First-principles data

r2SCAN meta-GGA predicts that Zr6BP2 (No. 189) has a λ_dip (reflectance) of 400 nm and a reflectance at the dip minimum of 39 %.
r2SCAN meta-GGA predicts that Sr4Cu (No. 221) has a λ_dip (reflectance) of 440 nm and a reflectance at the dip minimum of 43 %.
r2SCAN meta-GGA gives Sc2Pt4InAl (No. 164) a λ_dip (reflectance) of 530 nm and a reflectance at the dip minimum of 41 %.
r2SCAN meta-GGA gives LaNiIrSnP (No. 129) a λ_dip (reflectance) of 550 nm and a reflectance at the dip minimum of 43 %.
r2SCAN meta-GGA gives manganese diboride (No. 71) a λ_dip (reflectance) of 700 nm and a reflectance at the dip minimum of 46 %.
r2SCAN meta-GGA gives MgCuAu2 (Fm-3m) a λ_dip (reflectance) of 520 nm and a reflectance at the dip minimum of 65 %.
r2SCAN meta-GGA predicts that Ca5LaAg6 (No. 65) has a λ_dip (reflectance) of 670 nm and a reflectance at the dip minimum of 42 %.
r2SCAN meta-GGA gives YbAuCd (No. 62) a λ_dip (reflectance) of 550 nm and a reflectance at the dip minimum of 58 %.
r2SCAN meta-GGA predicts that Hf2Pt (No. 139) has a λ_dip (reflectance) of 460 nm and a reflectance at the dip minimum of 50 %.
r2SCAN meta-GGA gives YHf3Rh4 (No. 166) a λ_dip (reflectance) of 450 nm and a reflectance at the dip minimum of 39 %.
r2SCAN meta-GGA predicts that LaNiZn2Al (No. 44) has a λ_dip (reflectance) of 580 nm and a reflectance at the dip minimum of 53 %.
r2SCAN meta-GGA gives Ta4Cr (I4/m) a λ_dip (reflectance) of 550 nm and a reflectance at the dip minimum of 51 %.
r2SCAN+rVV10 predicts that Sr2ThHfP4 (No. 10) has a λ_dip (reflectance) of 420 nm and a reflectance at the dip minimum of 28 %.
r2SCAN meta-GGA predicts that Hf4IrAu (No. 123) has a λ_dip (reflectance) of 410 nm and a reflectance at the dip minimum of 48 %.
r2SCAN meta-GGA gives LaRhS (P-6m2) a λ_dip (reflectance) of 400 nm and a reflectance at the dip minimum of 36 %.
r2SCAN meta-GGA gives Zr3Ru2RhGa3 (No. 189) a λ_dip (reflectance) of 690 nm and a reflectance at the dip minimum of 44 %.